{"compound": "trigonal Zn7CdS6Te2", "space_group": "#156", "system": "iodine incorporated on the tellurium sublattice (I_Te) (site 1 of 2), 25% I doping", "method": "r2SCAN", "net spin magnetic moment per cell [μ_B]": 0.959, "maximum local spin moment [μ_B]": 0.238}
{"compound": "orthorhombic PtSnO4", "space_group": "#65", "system": "(100) surface, 16.3 Å thick film", "method": "r2SCAN", "average nearest-neighbour interatomic distance [Å]": 1.995, "film thickness t from the outermost nuclear positions [Å]": 15.69, "smallest interatomic separation [Å]": 1.948}
{"compound": "tetragonal La2Mg", "space_group": "#123", "system": "(110) surface, 7.9 Å thick film", "method": "HSE06", "calculated band gap Eg [eV]": 0.00}
{"compound": "orthorhombic Zn3Mg2S5", "space_group": "#44", "system": "(100) surface, 7.7 Å thick film", "method": "HSE06", "calculated band gap Eg [eV]": 3.92}
{"compound": "hexagonal Mo3Hf2Si", "space_group": "#194", "system": "neutral antisite silicon on the hafnium sublattice (Si_Hf), supercell size: 36 atoms, reference: pure elements", "method": "r2SCAN", "ΔEf [eV]": 1.65}
{"compound": "rhombohedral AlZn2PdY4", "space_group": "#166", "method": "r2SCAN+SOC", "remark": "doubtful: it includes the strain energy of another functional's geometry", "ΔHf [eV/atom]": -0.55}
{"compound": "La3Cu", "space_group": "Imm2", "system": "(100) surface, 5.4 Å film", "method": "r2SCAN", "remark": "doubtful", "near-Fermi-level density of states (DOS, window half-width ≈ 0.2 eV) [states/eV per atom]": 1.462}
{"compound": "trigonal RbGeSbBr6", "space_group": "#149", "system": "neutral bromine monovacancy (V_Br), simulation box of 27 atoms", "method": "PBEsol", "calculated largest energy gap near the Fermi level [eV]": 1.084, "calculated gap between the highest occupied and lowest unoccupied levels [eV]": 0.467}
{"compound": "monoclinic PdIr2Y3", "space_group": "#12", "method": "HSEsol", "near-Fermi-level density of states (DOS, window half-width ≈ 0.4 eV) [states/eV per atom]": 0.337}
{"compound": "β-gallium sesquiselenide", "method": "HSE06", "calculated largest energy gap near the Fermi level [eV]": 2.115, "calculated gap between the highest occupied and lowest unoccupied levels [eV]": 2.115, "observed": "band gap 1.98 eV (β, 300 K, indirect, optical absorption)"}
{"compound": "tetragonal Al2Ni3PdHf2", "space_group": "#115", "system": "neutral antisite palladium on the nickel sublattice (Pd_Ni) (site 1 of 3), simulation box of 32 atoms", "method": "LDA", "near-Fermi-level density of states (DOS, window half-width ≈ 0.4 eV) [states/eV per atom]": 0.628}
{"compound": "ScAgTe2", "space_group": "P2/m", "system": "neutral Te vacancy (site 2 of 2), 32-atom cell, from the pure elements", "method": "PBEsol", "ΔEf [eV]": 1.74}
{"compound": "tetragonal Cu2RhFe", "space_group": "#119", "system": "(100) surface, 3.7 Å thick film", "method": "HSEsol", "calculated band gap Eg [eV]": 0.00}
{"compound": "monoclinic vanadium(IV) oxide", "space_group": "#12", "method": "LAK", "magnetic moment [μ_B/atom]": 0.33}
{"compound": "tetragonal AgAu5", "space_group": "#123", "system": "magnesium incorporated on the silver sublattice (Mg_Ag), on 1 of 4 sublattice sites", "method": "r2SCAN", "substitution energy E_sub [eV]": -1.16}
{"compound": "cubic Zn7Ru9Sb8", "space_group": "#225", "system": "tin incorporated on the antimony sublattice (Sn_Sb) (4-fold site), on 1 of 8 sublattice sites", "method": "PBEsol", "substitution energy E_sub [eV]": 0.45}
{"compound": "orthorhombic In2Ag4Au5", "space_group": "#55", "system": "neutral gold monovacancy (V_Au) (next to 8 Ag and 4 Au), supercell size: 44 atoms, reference: pure elements", "method": "r2SCAN", "ΔEf [eV]": 0.66}
{"compound": "Al2TeSe4", "space_group": "I4/m", "system": "neutral Se-on-Te antisite, 28-atom cell, from the pure elements", "method": "MACE-MPA-0+D3(BJ) (machine-learned potential)", "ΔEf [eV]": 0.33}
{"compound": "cubic dititanium carbide", "method": "r2SCAN", "near-Fermi-level density of states (DOS, window half-width ≈ 0.4 eV) [states/eV per atom]": 0.494}
{"compound": "hexagonal Al5W", "space_group": "#182", "system": "arsenic incorporated on the aluminum sublattice (As_Al) (site 3 of 3), 10% As doping", "method": "r2SCAN", "near-Fermi-level density of states (DOS, window half-width ≈ 0.4 eV) [states/eV per atom]": 0.283}
{"compound": "ScTi4In5", "space_group": "P4/mmm", "method": "r2SCAN+D3(BJ)", "remark": "doubtful", "near-Fermi-level density of states (DOS, window half-width ≈ 0.2 eV) [states/eV per atom]": 0.675, "electron spin polarization in an energy window around EF [%]": -10.54, "maximum local spin moment [μ_B]": 0.519}
{"compound": "orthorhombic RuTiSi", "space_group": "#62", "system": "antimony incorporated on the silicon sublattice (Sb_Si), 25% Sb doping", "method": "MS-PBEl", "near-Fermi-level density of states (DOS, window half-width ≈ 0.4 eV) [states/eV per atom]": 0.531}
{"compound": "tetragonal GaAlIn6As6P2", "space_group": "#139", "method": "HSE06", "calculated band gap Eg [eV]": 0.00}
{"compound": "orthorhombic InIrSc2O8", "space_group": "#65", "system": "neutral oxygen monovacancy (V_O) (next to 1 Ir), simulation box of 24 atoms", "method": "PBEsol", "near-Fermi-level density of states (DOS, window half-width ≈ 0.4 eV) [states/eV per atom]": 0.490}